DFT results

Crystal & System & Theory & Remark & Result \\
\hline
a-HfO2 slab with 6.7 surface OH per nm² & reaction O-H* + PCl3 → O-PCl2* + HCl, A = 1.19 nm² per cell & optB88-vdW//r2SCAN+rVV10 & r2SCAN+rVV10 missed its lab check on barriers; one patch of a glass that a learned potential made; other bonds change too & activation barrier (from the adsorbed state) 0.55 eV; transition-state energy (relative to the separated reactants) -0.32 eV \\
H/Ge(001)-(2×1) & reaction H* + H* → H2(g) (recombinative desorption; both atoms leave one Ge atom) with both atoms from the first of two neighbouring top atoms that aren't dimerised (GeH-H and GeH-H), A = 2.56 nm² per surface cell & ωB97M-V//r2SCAN+rVV10 & r2SCAN+rVV10 missed its lab check on barriers & activation barrier 1.83 eV; reverse barrier (from the adsorbed products) 0.67 eV \\
a-InGaZnO4 slab with 6.9 surface OH per nm² & reaction O-H* + Hf(NMe2)4 → O-Hf(NMe2)3* + HNMe2 (Hf(NMe2)4 = tetrakis(dimethylamido)hafnium), A = 1.16 nm² per cell & HSE06-D3(BJ)//r2SCAN+rVV10 & r2SCAN+rVV10 missed its lab check on barriers; a lower path may exist; a lower, reacted state exists; one patch of a glass that a learned potential made; the slab has a lower form & activation barrier (from the adsorbed state) 0.76 eV \\
Si(111), with one H on each top Si atom & etch step (*Si)SiF3 + H2O(g) → *SiH + SiF3(OH)(g) (H2O breaking the last Si-Si back bond; once the site has reacted with 2 HF), 1.15 nm² cell & rev-vdW-DF2//r2SCAN+rVV10 & r2SCAN+rVV10 missed its lab check on barriers; a lower path may exist & activation barrier (from the adsorbed state) 1.57 eV; transition-state energy (relative to the separated reactants) 1.37 eV; reverse barrier (from the adsorbed products) 2.96 eV \\
bare Mo(110) & reaction TiCl2* → TiCl* + Cl* (further dissociation; following TiCl4 → TiCl3* + Cl* and then TiCl3* → TiCl2* + Cl*; the grafted Ti is bonded to four Mo of the surface), 1.12 nm² cell & RPBE//r2SCAN+rVV10 & not checked against measurements & activation barrier (from the start of the path) 0.51 eV; reverse barrier 0.00 eV \\
Si(001)-2×1 with H background coverage around the reaction site and one Ge surface atom at the nearest like site not bonded to that site & reaction Si2H6(g) → SiH3* + SiH3* (dissociative adsorption) at the two atoms of one dimer (bare Si and bare Si), A = 2.36 nm² per surface cell & RPBE//r2SCAN+rVV10 & r2SCAN+rVV10 missed its lab check on barriers & activation barrier (from the adsorbed state) 0.66 eV; transition-state energy (relative to the separated reactants) 0.83 eV; reverse barrier 2.72 eV; overall barrier (largest rise from any state to a later one) 0.83 eV \\
bare CuO(111) surface & ligand transfer O* + NbF5 → O-NbF4* + F*, which hands F to a top Cu atom (originally bonded to 3 O), surface area of 1.39 nm² per cell & r2SCAN+rVV10 & not checked against measurements; a higher saddle may lie on the way; r2SCAN+rVV10 distorts this crystal's cell & activation barrier (from the adsorbed state) 0.49 eV; transition-state energy (relative to the separated reactants) -1.93 eV; reverse barrier 0.24 eV \\
single-silanol-terminated (101) surface of α-cristobalite SiO2 with a hydroxyl density of 4.9 nm⁻² & etch step (*O)3Si(CF3) + HF(g) → (*O)2SiF(CF3) + *OH (HF breaking the Si-O back bond), simulation cell of 1.63 nm² & HSE06-D3(BJ)//r2SCAN+rVV10 & r2SCAN+rVV10 missed its lab check on barriers & activation barrier (from the adsorbed state) 1.53 eV; transition-state energy (relative to the separated reactants) 1.04 eV; reverse barrier 1.30 eV \\
glassy Si3N4 & reaction Si-N + NH3 → Si-NH2 + H-N of one molecule with one Si-N bond, one bond chosen as representative, 1.74 Å long, coordination 4 N at the attacked Si and 3 Si at the leaving N, angles to the bond at that N 109° and 130° & r2SCAN+rVV10 & barely checked against measurements; a learned potential made the glass; other bonds change too; probably about 0.2 eV too low, to judge by coupled cluster on molecules; includes the molecule's move from another atom, where it may react more easily; the attacked bond doesn't fully break; a higher saddle may lie on the way & activation barrier (from the molecule's lowest state beside the bond) 1.37 eV \\
4H-SiC(0001), with one OH on each top Si atom & etch step (*C)3Si(OH) + HF(g) + HF(g) → (*C)3SiF + HF(g) + H2O(g) (HF replacing OH, with a second HF as the proton's relay), surface area of 0.98 nm² per cell & rev-vdW-DF2//r2SCAN+rVV10 & r2SCAN+rVV10 missed its lab check on barriers; on the hexagonally stacked one of this polytype's two terraces & activation barrier (from the adsorbed state) 1.85 eV; transition-state energy (relative to the separated reactants) 0.90 eV; reverse barrier (from the adsorbed products) 2.05 eV \\
otherwise clean GaN(10-10) & reaction Ga(CH3)2* + H* → GaCH3* + CH4(g) (elimination from an adsorbed fragment; the group's CH3 leaves with the other site's H) at two bonded surface atoms (Ga-H and N-Ga(CH3)2), 1.32 nm² cell & HSE06-D3(BJ)//r2SCAN+rVV10 & not checked against measurements & activation barrier 2.36 eV; reverse barrier (from the adsorbed products) 1.78 eV \\
InP(100)-(2×2), ending in P dimers with one H each & etch step *PH + HBr(g) → Br (on 2 In) + *PH-H (HBr splitting its H-Br bond), surface area of 1.39 nm² per cell & RPBE//r2SCAN+rVV10 & not checked against measurements & activation barrier (from the adsorbed state) 0.56 eV; transition-state energy (relative to the separated reactants) 0.54 eV; reverse barrier 1.43 eV \\